Calculated properties

We ran HSE06-D3(BJ)//r2SCAN+rVV10 with a CCSD(T) cluster correction on the etch step (*O)3Si(NH2) + H2O(g) → (*O)2Si(NH2)(OH) + *OH (H2O breaking the Si-O back bond) on α-cristobalite SiO2(101) with 4.9 single silanols per nm² (1.63 nm² cell) (remark: r2SCAN+rVV10 missed its lab check on barriers) and found that its activation barrier (from the adsorbed state) is 1.86 eV.